Simulation summary

Crystal & Space group & Case & Functional & Remark & Result \\
\hline
Zr2Nb & Cmcm, no. 63 & - & OFR2 & - & volume 20.9 Å³ per atom \\
NaTlFe2S4 & Cm, no. 8 & - & AM05 & not the ground state; doubtful: it includes the strain energy of another functional's geometry & energy of formation -0.46 eV per atom \\
CdAl2SeTe3 & P1, no. 1 & - & PET-OMat-S (machine-learned potential) & without LO-TO splitting & top optical phonon 334 cm⁻¹ \\
Li3NbS3Te & R3m, no. 160 & biaxial ε_∥ = +2%, (0001) plane & r2SCAN meta-GGA & without LO-TO splitting & top optical phonon 474 cm⁻¹ \\
NaCl-type LaO & - & biaxial ε_∥ = -3%, (001) plane & HISS+SOC & - & density of states within about 0.2 eV of the Fermi level 0.377 states/eV per atom; mean Fermi velocity 9.432 10⁵ m/s \\
Sr2HfZrP4 & P2/m, no. 10 & - & BEEF-vdW & - & energy of formation -1.23 eV per atom \\
NaAg3Sr2S4 & Cm, no. 8 & - & BEEF-vdW & - & mean electron mass 0.21 electron masses \\
TiCu3 & P4/mmm, no. 123 & - & EAM (force field) & doubtful: it relaxed to a cell whose proportions differ from the given one's by over 8% & volume 13.5 Å³ per atom \\
BeAg2TiS4 & I-42m, no. 121 & [100] axis strained by -3%, remaining dimensions unchanged & WC & - & computed smallest direct gap 1.125 eV \\
KAgZnS2 & P2/c & on the lattice of KAgCdS2 & r2SCAN meta-GGA & - & mean distance to the nearest neighbour 2.545 Å; mean distance from the Zn site to its 4 nearest neighbours 2.449 Å \\
LaYSn2 & P4/mmm & - & r2SCAN meta-GGA & - & volume 28.8 Å³ per atom \\
AgMn2InTe4 & I-42m & - & HSE06 hybrid DFT & - & lattice constant a 6.467 Å; lattice constant c 12.72 Å; density 5.260 g/cm³; mean distance to the nearest neighbour 2.773 Å; shortest distance from In to its first shell of neighbours 2.805 Å; longest distance from In to its first shell of neighbours 2.805 Å \\